First-principles data

beta-silicon nitride, Pt<sub>i</sub> center, total spin moment of 1 μB in the -1 charge state and 0 μB in the -2 charge state
functional: HSE06
remark: one charge is never the lowest (negative U); such values missed their lab check
ΔE<sub>rel</sub> at q = -1, initial geometry q = -2: 0.87 eV
Huang-Rhys parameter for charge state -1, from the relaxed geometry of charge state -2: 15
accepting-mode phonon energy ħΩ for charge state -1, along the -1/-2 configuration coordinate: 51 meV
ΔE<sub>rel</sub> at q = -2, initial geometry q = -1: 0.92 eV
Huang-Rhys parameter for charge state -2, from the relaxed geometry of charge state -1: 15
accepting-mode phonon energy ħΩ for charge state -2, along the -1/-2 configuration coordinate: 55 meV

diamond cubic Si [Fd-3m], H on Si's site
functional: DD-RSH-CAM
remark: unreliable, as a larger cell changes the relaxation energy greatly; this method missed its lab check on levels
Franck–Condon relaxation energy on hole trapping by the -1 charge state: 0.31 eV
average vibrational quantum for hole capture by a center of charge -1: 39 meV

low quartz (silica), As<sub>Si</sub>-H<sub>i</sub> complex, total magnetic moment 1 μB for q = +1 and 0 μB for q = 0, metastable configuration at q = +1
functional: HISS
remark: it has rearranged away from the named sites; one charge is never the lowest (negative U); such values missed their lab check
ΔE<sub>rel</sub> at q = +1, initial geometry q = 0: 1.56 eV
ΔE<sub>rel</sub> at q = 0, initial geometry q = +1: 1.78 eV

monoclinic HfO2 [P21/c], Y on Hf's site, net spin 2 μB at charge +1 and 1 μB at charge 0
functional: HSE06
remark: the same atoms are lower as another defect; from an extrapolated curve; such values missed their lab check
ΔE<sub>rel</sub> at q = +1, initial geometry q = 0: 1.04 eV
Huang-Rhys parameter for charge state +1, from the relaxed geometry of charge state 0: 38

GaN (gallium nitride), O<sub>i</sub> center, total magnetic moment 1 μB for q = -1 and 0 μB for q = -2, metastable configuration at q = -2
functional: HSE06
remark: one charge is never the lowest (negative U); such values missed their lab check
ΔE<sub>rel</sub> at q = -1, initial geometry q = -2: 1.16 eV
Huang-Rhys parameter for charge state -1, from the relaxed geometry of charge state -2: 30
accepting-mode phonon energy ħΩ for charge state -1, along the -1/-2 configuration coordinate: 36 meV
ΔE<sub>rel</sub> at q = -2, initial geometry q = -1: 1.40 eV
Huang-Rhys parameter for charge state -2, from the relaxed geometry of charge state -1: 35
accepting-mode phonon energy ħΩ for charge state -2, along the -1/-2 configuration coordinate: 38 meV

corundum (alumina), Ru<sub>Al</sub> center, total spin moment of 2 μB in the +1 charge state and 1 μB in the 0 charge state
functional: HSE06
remark: such values missed their lab check
ΔE<sub>rel</sub> at q = +1, initial geometry q = 0: 1.00 eV
Huang-Rhys parameter for charge state +1, from the relaxed geometry of charge state 0: 11
accepting-mode phonon energy ħΩ for charge state +1, along the +1/0 configuration coordinate: 78 meV
ΔE<sub>rel</sub> at q = 0, initial geometry q = +1: 1.04 eV
Huang-Rhys parameter for charge state 0, from the relaxed geometry of charge state +1: 12
accepting-mode phonon energy ħΩ for charge state 0, along the +1/0 configuration coordinate: 79 meV

hafnon (hafnium silicate), V<sub>O</sub> center, total spin moment of 1 μB in the -1 charge state and 0 μB in the -2 charge state
functional: HISS
remark: one charge is never the lowest (negative U); the spin is unsure; a lower electronic state was found; such values missed their lab check
ΔE<sub>rel</sub> at q = -1, initial geometry q = -2: 1.09 eV
Huang-Rhys parameter for charge state -1, from the relaxed geometry of charge state -2: 37
accepting-mode phonon energy ħΩ for charge state -1, along the -1/-2 configuration coordinate: 23 meV
ΔE<sub>rel</sub> at q = -2, initial geometry q = -1: 1.11 eV
Huang-Rhys parameter for charge state -2, from the relaxed geometry of charge state -1: 34
accepting-mode phonon energy ħΩ for charge state -2, along the -1/-2 configuration coordinate: 26 meV

C (carbon) [Fd-3m, No. 227], Ge<sub>C</sub>-V<sub>C</sub> complex, total spin moment of 1 μB in the -1 charge state and 0 μB in the -2 charge state
functional: HSE06
remark: such values missed their lab check
ΔE<sub>rel</sub> at q = -1, initial geometry q = -2: 0.05 eV
Huang-Rhys parameter for charge state -1, from the relaxed geometry of charge state -2: 0.55
accepting-mode phonon energy ħΩ for charge state -1, along the -1/-2 configuration coordinate: 99 meV
ΔE<sub>rel</sub> at q = -2, initial geometry q = -1: 0.06 eV
Huang-Rhys parameter for charge state -2, from the relaxed geometry of charge state -1: 0.55
accepting-mode phonon energy ħΩ for charge state -2, along the -1/-2 configuration coordinate: 101 meV

4H-SiC [P63mc], Re on Si's site, on the hexagonal site of Si, net spin 1 μB at charge 0 and 0 μB at charge -1
functional: r²SCAN
remark: such values missed their lab check
ΔE<sub>rel</sub> at q = 0, initial geometry q = -1: 0.22 eV
Huang-Rhys parameter for charge state 0, from the relaxed geometry of charge state -1: 4.1
accepting-mode phonon energy ħΩ for charge state 0, along the 0/-1 configuration coordinate: 39 meV
ΔE<sub>rel</sub> at q = -1, initial geometry q = 0: 0.20 eV
Huang-Rhys parameter for charge state -1, from the relaxed geometry of charge state 0: 3.8
accepting-mode phonon energy ħΩ for charge state -1, along the 0/-1 configuration coordinate: 37 meV

HfZrO<sub>4</sub> (HZO) [Pc, No. 7], Y<sub>Hf</sub> center, total magnetic moment 2 μB for q = +1 and 1 μB for q = 0, metastable configuration at q = 0
functional: HSE06
remark: the same atoms are lower as another defect; from an extrapolated curve; such values missed their lab check
ΔE<sub>rel</sub> at q = +1, initial geometry q = 0: 1.00 eV
Huang-Rhys parameter for charge state +1, from the relaxed geometry of charge state 0: 30

zinc-blende ZnS [F-43m, No. 216], Sn<sub>Zn</sub> center, total spin moment of 0 μB in the +2 charge state and 1 μB in the +1 charge state
functional: r²SCAN
remark: such values missed their lab check
ΔE<sub>rel</sub> at q = +2, initial geometry q = +1: 0.64 eV
Huang-Rhys parameter for charge state +2, from the relaxed geometry of charge state +1: 19
accepting-mode phonon energy ħΩ for charge state +2, along the +2/+1 configuration coordinate: 33 meV
ΔE<sub>rel</sub> at q = +1, initial geometry q = +2: 0.70 eV
Huang-Rhys parameter for charge state +1, from the relaxed geometry of charge state +2: 22
accepting-mode phonon energy ħΩ for charge state +1, along the +2/+1 configuration coordinate: 31 meV

InGaZnO4 [P2/m], Hg on Ga's site, with its cations ordered, net spin 0 μB at charge +1 and 1 μB at charge 0
functional: r²SCAN
remark: a lower electronic state was found; one charge would lose its carrier to a band; such values missed their lab check
ΔE<sub>rel</sub> at q = +1, initial geometry q = 0: 0.36 eV
Huang-Rhys parameter for charge state +1, from the relaxed geometry of charge state 0: 6.8
accepting-mode phonon energy ħΩ for charge state +1, along the +1/0 configuration coordinate: 31 meV
ΔE<sub>rel</sub> at q = 0, initial geometry q = +1: 0.46 eV
Huang-Rhys parameter for charge state 0, from the relaxed geometry of charge state +1: 8.8
accepting-mode phonon energy ħΩ for charge state 0, along the +1/0 configuration coordinate: 39 meV